Computed values

Rb5KTe3 (#15) | r²SCAN+rVV10 | E above hull: 18 meV atom⁻¹ | cohesive energy: 2.59 eV/atom | mass per unit volume: 3.15 g/cc | formation energy per atom including spin-orbit coupling: -1.185 eV/atom
Mg2NiRuAs2 (#72) | r²SCAN | As 4p orbital occupancy per atom: 4.2 | occupied As 4p band center relative to the Fermi level: -4.47 eV
BaSrPdSi3 (Fmmm) | r²SCAN | L* value: 64 | a* (CIELAB colour): 6 | b* (CIELAB color): -3 | C* (CIELAB color): 7
ordered Mg0.5Cd0.5S (#156) | r²SCAN | electron effective mass in the ab plane: 0.23 m0 | electron effective mass along the c axis: 0.24 m0
La3CS2 (C2/c) | r²SCAN | average La Bader charge: 1.66 e | average C Bader charge: -2.06 e | average S Bader charge: -1.46 e
C12H14Cl4CuF2N2 (#14) | r²SCAN+rVV10 | N 2p orbital occupancy per atom: 3.9 | mean energy of the filled nitrogen 2p states measured from the valence band edge: -8.49 eV | H 1s orbital occupancy per atom: 0.6 | mean energy of the filled hydrogen 1s states measured from the valence band edge: -7.09 eV | Cu 3d orbital occupancy per atom: 9.4 | mean energy of the filled copper 3d states measured from the valence band edge: -2.23 eV
LaYGe (#139) | r²SCAN | mean imaginary dielectric constant ε₂ due to interband transitions at wavelengths of 800 to 2500 nm: 18
ZnNi3B4O10 (#1) | r²SCAN+U | zinc electric field gradient (V_zz): 3.06 ×10²¹ V/m² | quadrupole asymmetry parameter for zinc: 0.50 | modulus of the zinc nuclear quadrupole coupling e²Qq/h: 9.02 MHz | frequency of the uppermost Zn NQR line: 2.59 MHz
V6AlAs (#200) | r²SCAN | formation energy per atom: -0.35 eV/atom
MgNi2Si (#194) | r²SCAN | formation energy per atom: -0.42 eV/atom
molybdenyl nitrate (#14) | r²SCAN+rVV10 | energy offset between the first and second valence bands: 0.00 eV
Gd7Pd3 (#186) | r²SCAN | magnetic moment per atom: 5.51 μB per atom
Li4PdSbO6 (#5) | r²SCAN | electron effective mass for density of states calculations: 4.9 m0 | effective DOS N_c (T = 300 K): 2.7e+20 cm^-3 | energy distance to the next-lowest conduction band with the same spin orientation: 0.38 eV | hole effective mass m_p*: 7.7 m0 | hole density-of-states effective mass: 6.6 m0 | hole effective density of states (Nv) at room temperature: 4.3e+20 cm^-3
Ag2MgAlSe4 (#82) | r²SCAN+rVV10 | bulk modulus K: 56 GPa
Pt2InSb (#187) | r²SCAN | plasma energy: 6.56 eV | r.m.s. Fermi speed: 9.61 ×10⁵ m/s | ρ_0 × λ: 11.3 ×10⁻¹⁶ Ω m² | minimum plasma frequency: 4.48 eV | maximum plasma energy ħω_p: 7.39 eV | ρλ product along the best axis: 8.94 ×10⁻¹⁶ Ω m²
Sr2Pd4AgGa3 (P-4m2) | r²SCAN | absorptive part of the interband relative permittivity at 0.5 eV: 72 | absorptive part of the interband relative permittivity at 0.75 eV: 49 | absorptive part of the interband relative permittivity at 1 eV: 37 | absorptive part of the interband relative permittivity at 1.25 eV: 23 | absorptive part of the interband relative permittivity at 1.5 eV: 17 | absorptive part of the interband relative permittivity at 2 eV: 9.6
C28H32Cl2MnN8O2 (P-1) | r²SCAN+rVV10 | elastic stiffness constant C45: -2.0 GPa | elastic stiffness constant C46: 1.3 GPa | elastic stiffness constant C56: -1.3 GPa
Ba5Ti4TaO15 (#65) | r²SCAN+U | calculated electronic band gap: 0.00 eV
LaCoGe (#62) | r²SCAN | DOS at E_F: 0.46 per eV per atom
Ni2FeGeO6 (#1) | r²SCAN+U | volume: 9.6 Å³ per atom
Sr2AgGa3 (#69) | r²SCAN | silver electric field gradient (V_zz): 18.0 ×10²¹ V/m² | quadrupole asymmetry parameter for silver: 0.05
Rb2MgPu2S6 (#12) | r²SCAN+rVV10 shifted to the HSE06 gap | calculated absorption onset energy minus bandgap: 0.19 eV | photon energy hν at the 10 per micron onset of direct absorption: 2.07 eV | ideal PCE at 0.5 μm absorber thickness (direct transitions only): 21.4 %
K3SrCe2S6 (#12) | HSE | calculated min. direct gap: 0.33 eV
ThMgAsN (R-3m) | r²SCAN | As 4p orbital occupancy per atom: 4.6 | mean energy of the filled arsenic 4p states measured from the valence band edge: -1.81 eV | N 2p orbital occupancy per atom: 3.9 | mean energy of the filled nitrogen 2p states measured from the valence band edge: -1.97 eV